Simulation summary

| crystal | symmetry | case | method | remark | result |
|---|---|---|---|---|---|
| monoclinic ZrO₂ | P2₁/c, No. 14 | Mg_Zr center, net magnetization 1 μB (q = -1), 0 μB (q = -2) | HISS | one charge is never the lowest (negative U); such values missed their lab check | full width at half maximum of the emission band at 0 K for electron capture at charge -1 0.63 eV |
| 2H-AlN | - | (V_Al + Ca_Al) complex, total spin moment of 2 μB in the -2 charge state and 1 μB in the -3 charge state, with a metastable structure in the -2 charge state | DFT-HSE06 | the pair isn't bound at some charges; such values missed their lab check | full width at half maximum of the emission band at 0 K for electron capture at charge -2 0.54 eV |
| zinc-blende GaP | F-43m | Li on Ga's site, net spin 1 μB at charge -1 and 0 μB at charge -2 | DFT-r2SCAN | depends on the cell's size; such values missed their lab check | full width at half maximum of the emission band at 0 K for electron capture at charge -1 0.12 eV; emission bandwidth at 0 K for hole capture by a center of charge -2 0.09 eV |
| diamond cubic Si | Fd3̄m, No. 227 | (Zn_Si + Zn_Si) complex, net magnetization 1 μB (q = -1), 0 μB (q = -2) | DD-r²SCAN | such values missed their lab check | full width at half maximum of the emission band at 0 K for electron capture at charge -1 0.08 eV; emission bandwidth at 0 K for hole capture by a center of charge -2 0.06 eV |
| hexagonal La₂O₃ | - | C_O center, total spin moment of 0 μB in the +4 charge state and 1 μB in the +3 charge state, with a metastable structure in the +4 charge state | DD-r²SCAN | one charge is never the lowest (negative U); such values missed their lab check | full width at half maximum of the emission band at 0 K for electron capture at charge +4 0.51 eV |
| HfZrO₄ | Pc, No. 7 | Rh_Hf center, total spin moment of 1 μB in the -2 charge state and 0 μB in the -3 charge state, with a metastable structure in the -2 charge state | DD-r²SCAN | such values missed their lab check | full width at half maximum of the emission band at 0 K for electron capture at charge -2 0.52 eV |
| monoclinic HfO₂ | - | (V_O + V_O) complex, O sites: CN = 3 to Hf, d_avg = 2.08 Å, and CN = 3 to Hf, d_avg = 2.08 Å, M = 1 μB (q = +3), 0 μB (q = +2) | DFT-HSE06 | the pair isn't bound at some charges; such values missed their lab check | full width at half maximum of the emission band at 0 K for electron capture at charge +3 0.45 eV |
| 4H-SiC | - | (V_Si + Mg_Si) complex, both defects at cubic (k) sites of the Si sublattice, net magnetic moment 0 μB at q = 0 and 1 μB at q = -1, not the lowest-energy form but a metastable one at q = 0 | DFT-r2SCAN | the same atoms are lower as another defect; may be a broken-symmetry spin state; such values missed their lab check | full width at half maximum of the emission band at 0 K for electron capture at charge 0 0.36 eV |
| α-Al₂O₃ | - | In_Al center, net magnetization 1 μB (q = -1), 0 μB (q = -2) | DFT-HSE06 | one charge is never the lowest (negative U); such values missed their lab check | emission bandwidth at 0 K for hole capture by a center of charge -2 0.67 eV |
| rutile TiO₂ | - | Ta_Ti center, net magnetization 0 μB (q = +1), 1 μB (q = 0) | HISS | depends on the cell's size; the host also self-traps holes; such values missed their lab check | emission bandwidth at 0 K for hole capture by a center of charge 0 0.65 eV |
| hafnon (HfSiO₄) | - | Ge_Hf center, net magnetization 1 μB (q = +1), 0 μB (q = 0) | DD-r²SCAN | such values missed their lab check | full width at half maximum of the emission band at 0 K for electron capture at charge +1 0.63 eV |
| MgO | Fm-3m | vanadium (V, which isn't a vacancy) on Mg's site, net spin 2 μB at charge +1 and 3 μB at charge 0 | DFT-r2SCAN | such values missed their lab check | full width at half maximum of the emission band at 0 K for electron capture at charge +1 0.76 eV |
| C | Fd3̄m, No. 227 | Se_C center, net magnetization 1 μB (q = +1), 0 μB (q = 0) | DFT-r2SCAN | such values missed their lab check | full width at half maximum of the emission band at 0 K for electron capture at charge +1 0.28 eV; emission bandwidth at 0 K for hole capture by a center of charge 0 0.33 eV |
| cubic Y₂O₃ | Ia3̄, No. 206 | Bi_Y center, 6-fold O-coordinated Y site, mean distance 2.28 Å, total magnetic moment 1 μB for q = -1 and 0 μB for q = -2, metastable configuration for q = -2 | DD-r²SCAN | one charge is never the lowest (negative U); the host also self-traps holes; such values missed their lab check | emission bandwidth at 0 K for hole capture by a center of charge -2 0.43 eV |
| zinc blende SiGe | - | (V_Si + P_Ge) complex, chemically ordered alloy, total spin moment of 2 μ_B in the -1 charge state and 1 μ_B in the -2 charge state | DD-r²SCAN | the spin is unsure; such values missed their lab check | emission bandwidth at 0 K for hole capture by a center of charge -2 0.11 eV |
| monoclinic Ga₂O₃ | - | Sb_Ga center, Ga site type: 6 × O at mean 2.00 Å, spin polarization 1 μB at q = +1 and 0 μB at q = 0 | HISS | one charge is never the lowest (negative U); the host also self-traps holes; such values missed their lab check | emission bandwidth at 0 K for hole capture by a center of charge 0 0.59 eV |